{"formula": "4H-carborundum", "case": "Ni_Si, 4H polytype, charge 0, spin 1, on the hexagonal site of Si, about Cs symmetry, nucleus: Si with 4 C at 1.87 to 1.89 Å, 3.11 Å from the atom with the most spin, mean of 2 alike", "xc": "DD-PBE0 on HSE06 geometries", "N↑ − N↓ in the atom's Voronoi cell [electrons]": 0.015}
{"formula": "diamond cubic elemental silicon", "case": "Zn_Si–Ge_Si complex, charge -1, spin 1/2, about Cs symmetry, nucleus: Si with 4 Si at 2.35 to 2.36 Å, 5.97 Å from the atom with the most spin", "xc": "PBEsol on HSE06 geometries", "remark": "sensitive to the k-mesh", "N↑ − N↓ in the atom's Voronoi cell [electrons]": 0.023}
{"formula": "monoclinic hafnium dioxide", "sg": "P21/c, No. 14", "case": "V_O–Sn_Hf complex, charge +1, spin 1/2, on the O site with 3 Hf at a mean 2.08 Å, about C1 symmetry, nucleus: Sn with 6 O at 2.07 to 2.33 Å, part of the defect and with the most spin", "xc": "HSE06 hybrid DFT", "remark": "this charge is never the stable one", "N↑ − N↓ in the atom's Voronoi cell [electrons]": 0.409, "s contribution to the site's PAW-sphere spin magnetisation [electrons]": 0.243, "site-projected net spin of p character (PAW sphere) [electrons]": 0.079, "atomic d spin population ρd (PAW sphere) [electrons]": 0.020, "atomic f spin population ρf (PAW sphere) [electrons]": 0.002}
{"formula": "alpha-quartz SiO2", "sg": "P3221", "case": "Cr on Si's site, charge 0, spin 1, about C2 symmetry, nucleus: Si with 4 O at 1.61 to 1.62 Å, 3.13 Å from the atom with the most spin, mean of 2 alike, the higher in isotropic coupling's size of 2 such", "xc": "HSE06 hybrid DFT", "N↑ − N↓ in the atom's Voronoi cell [electrons]": 0.005, "s contribution to the site's PAW-sphere spin magnetisation [electrons]": 0.001, "site-projected net spin of p character (PAW sphere) [electrons]": 0.002, "atomic d spin population ρd (PAW sphere) [electrons]": 0.001}